Calculated properties

| Crystal | Method | Minimum adsorbate–surface C–Rh distance [angstrom] | Minimum adsorbate–surface O–Rh distance [angstrom] | Longest C-C bond length in the adsorbate [angstrom] | C-O bond length of the adsorbed species [angstrom] |
|---|---|---|---|---|---|
| Rh(211) with adsorbed CH2C(O)CCHCHC | rev-vdW-DF2 | 1.99 | 2.10 | 1.48 | 1.29 |